How well do first-principles methods describe PbFCl-type CeOBr?

Lattice constant a: calculated: DFT-PBEsol 3.978 Å | measured: 4.138 Å
Lattice constant c: calculated: DFT-PBEsol 7.673 Å | measured: 7.487 Å